Within r2SCAN+rVV10//rev-vdW-DF2, the reaction N2H4* → 2 NH2* on Rh(111) precovered with 1.9 (MeCp) per nm² (simulation cell of 1.57 nm² in the surface plane) (remark: the same calculation in rev-vdW-DF2 missed its lab check on clean surfaces' barriers; any barrier to entering the layer is left out; the slab's lower magnetic state isn't used) is found to have a transition-state level on the energy profile, with the gas-phase reactant as zero of -0.85 eV.

Within DD-r2SCAN, a complex of a Hf dopant on a Ga site and a Fe dopant on a Ga site (Hf_Ga–Fe_Ga) in monoclinic Ga2O3 (ground-state configuration in each charge state) (remark: the supercell may bias an open shell's anisotropy; not checked against measurements) is found to have a slope of the defect formation energy versus biaxial strain in the (001) plane (tensile positive) for charge state 0 of -200 meV/% and a strain derivative of the defect formation energy under uniaxial tension along [100], charge state 0 of -45 meV/%.

Dissolved Cr in Nb2N (P-31m) (rich limits set by the pure elements or spontaneous vacancies, ignoring other compounds) was studied in optB86b-vdW on r2SCAN geometries (remark: not checked against measurements), where its equilibrium interstitial diffusion activation energy Q in the Nb-rich limit, measured from its lowest-energy site equals 4.41 eV and its equilibrium interstitial diffusion activation energy Q in the N-rich limit, measured from its lowest-energy site equals 5.98 eV.

Within r2SCAN with half a core hole, an O atom (neighbours Ga at 1.82 Å (which has 5 O), Ga at 2.07 Å (6 O), In at 2.08 Å (5 O)) in In-Ga-O in the amorphous phase (In:Ga at. ratio 1:5) (pristine structure from quench run 1, 1 eV line broadening, absolute energy scale set by the measured peak of ZnO) (remark: not checked against measurements; a learned potential made the glass) is found to have a σ_peak (O K-edge absorption, 1st of 2 peaks) of 0.79 Mb and an oxygen K-edge photoabsorption cross section at peak 2 of 2 of 1.23 Mb.

A C atom (in a molecule with no bond to the surface; bonded to 3 H and N; one of 4 alike) of intact adsorbed W(NtBu)2(NMe2)2 on α-cristobalite SiO2(101) with 4.9 single silanols per nm² (coverage 0.61 per nm²) was studied in PBEsol ΔSCF on r2SCAN+rVV10 geometries (remark: not checked against measurements), where its C 1s XPS binding-energy shift relative to the C with 3 H neighbours and one N neighbour in gas-phase W(NtBu)2(NMe2)2 equals -0.06 eV.

Within r2SCAN+rVV10, orthorhombic antipolar Hf0.5Zr0.5O2 (space group No. 61, Pbca) containing magnesium on 3.12% of its cation sites and charge-balancing oxygen vacancies on 1.56% of its O sites (+1% biaxial strain relative to the polar phase's (001) plane, lowest-energy orientation for this phase, one Zr16Hf15MgO63 SQS cell) (remark: not checked against measurements) is found to have a ΔE vs. polar Pca21 film of -17.5 meV per formula unit.

a single Co adatom on Pb-substituted Cu(111) (Pb in 1/4 of the top layer) was studied in r2SCAN+rVV10 (remark: the added element's arrangement is assumed), where its distance to the closest Cu atom at the transition state for the easiest surface hop equals 2.25 Å, its Δz from the clean surface's topmost atom, at the saddle point of the hop with the lowest activation energy equals 1.02 Å, its Bader charge in the transition state (TS) of the easiest hop equals 0.21 e and its size of the adatom's Hirshfeld spin moment at the activated state of the easiest hop equals 2.07 μB.

Intact adsorbed MeOH on α-Al2O3 with a hydroxylated (1-102) facet carrying terminal OH at 4.1 nm⁻² and bridged OH at 4.1 nm⁻² (adsorbed at a surface density of 0.82 × 10¹⁴ per cm²) was studied in r2SCAN on r2SCAN+rVV10 geometries, where its ΔE_vac (adsorbate-covered minus adsorbate-free surface) equals -0.36 eV.

Within transition-state theory with Eckart tunneling on r2SCAN-D4//ωB97X-D3(BJ), the gas-phase protolysis Al(C2H5)2I + HI → Al(C2H5)I2 + C2H6 (remark: the same calculation in ωB97M-V missed its lab check on rates) is found to have a log₁₀ of the rate coefficient in cm³ molecule⁻¹ s⁻¹ at 100 °C in the high-pressure limit of -12.5, a log₁₀ of the rate coefficient in cm³ molecule⁻¹ s⁻¹ at 200 °C in the high-pressure limit of -12.7, a log₁₀ of the rate coefficient in cm³ molecule⁻¹ s⁻¹ at 300 °C in the high-pressure limit of -12.8 and a log₁₀ of the rate coefficient in cm³ molecule⁻¹ s⁻¹ at 400 °C in the high-pressure limit of -12.9.

Within r2SCAN on HSE06 geometries, Ge on Zr's site next to Si on Zr's site in monoclinic ZrO2 (P21/c) (charge +1, spin 1/2, about C1 symmetry, nucleus: O with 3 Zr at 2.03 to 2.21 Å, 2.79 Å from the atom with the most spin) is found to have an eQV_zz/h at the ¹⁷O nucleus of -0.47 MHz and a Voronoi atomic spin population ρ of 0.032 electrons.

Within HSE06 on r2SCAN geometries, heavily doped InGaZnO4 (R3m) in which 1.4×10²¹ antimony atoms per cm³ replace 11.1% of the gallium atoms (crystalline, separate Ga and Zn layers, periodic dopants (q = 0, site sym. m), undoped r2SCAN cell, w/o SOC) (remark: not checked against measurements; another form is close in energy, and other methods may prefer it; one dopant per cell can't show mixed charge states) is found to have a host-band free-carrier density normalised to the dopant density of 0.00.

Within DFT-HSE06, an O vacancy near the interface of Al2O3 on As-terminated GaAs(001) (2.5 Å into the amorphous Al2O3 from interface 1, the upper As-terminated (001) face of GaAs against Al2O3, at a site bonded to 3 Al) (remark: one site in one model; shallow levels aren't counted) is found to have a q (E_VBM ≤ EF ≤ E_CBM, GaAs) of 0.00 e.